ωB97X-D3(BJ) gives the reactant complex of the gas-phase ligand exchange AlH(CH3CH(CH3)O)(CH3) + BH3 → AlH2(CH3CH(CH3)O) + BH2CH3 (multiplicity: singlet) a B-C internuclear distance for the bond formed in going from reactants to products of 3.56 Å and a Mayer bond order of the new B–C bond made by the reaction of 0.00.